magnesium orthosilicate in Cmc2₁, chromium replacing silicon, 1 in 6 by HSE06 hybrid DFT → calculated largest spacing between adjacent energy levels near the Fermi level 2.716 eV, calculated energy gap between occupied and unoccupied states 2.716 eV, net spin magnetization integrated over the cell 2 Bohr magnetons; vs experiment: undoped Mg2SiO4 (forsterite, Pnma): band gap = 8.7 eV (300 K, normal-incidence specular reflectance)